Calculations on the (11-20) facet of In2PSb (space group P3m1, #156) (8.9 Å thick layer) with PBE+D3 (remark: doubtful: it includes the strain energy of another functional's geometry) yield an E_surf of 0.44 J/m^2.
With PBE+D3(BJ), we obtain for a two-dimensional crystal of HfS6Sn2 (space group C2/m, #12) (2 layers thick) an E_vac − E_CBM of 5.62 eV.
With PBE, we obtain for the (11-20) surface of CoCu (space group P-6m2) (6.1 Å film) a work function Φ of 3.90 eV.
Calculations on a neutral C vacancy (site 3 of 3) in NaLiC2 (space group C2) (24-atom cell) with PBE yield a net spin magnetisation per cell of 2 μB.
With PBE, we obtain for the (11-20) surface of ferroelectric LiTaO3 (space group R3c) (5.2 Å film) an E_surf of 0.91 J/m^2.
Calculations on the (11-20) surface of CdHgZn2S4 (space group P3m1) (8.0 Å film) with PBE yield an ionization potential (IP) of 5.99 eV.
With LDA, we obtain for the (010) facet of HfTiO4 (hafnium titanate) (space group Pc, #7) (9.9 Å thick layer) a computed minimum vertical band gap of 3.011 eV.
With PBEsol, we obtain for a neutral H interstitial in Si (space group Ia-3) (32-atom cell, from the pure elements) (remark: doubtful: it includes the strain energy of another functional's geometry) an energy of formation of 0.49 eV.